Calculated properties

monoclinic ZrO2 (P21/c), fourfold O site by DFT-HSE06 => distance from O to Zr (the 4th nearest Zr) 2.24 Å, stretching force constant between O and Zr (the 4th nearest Zr) -0.1 eV/Å², distance from O to O (the nearest O) 2.53 Å, stretching force constant between O and O (the nearest O) 4.7 eV/Å², distance from O to O (the 2nd nearest O) 2.57 Å, stretching force constant between O and O (the 2nd nearest O) 4.2 eV/Å²